Simulation summary

At the r²SCAN level, monoclinic Sr₂BaCaMg₂P₂As₂ in No. 8 shows a mean distance from Ca to its 9 nearest neighbours of 3.230 Å and a mean distance from Ba to its 9 nearest neighbours of 3.364 Å.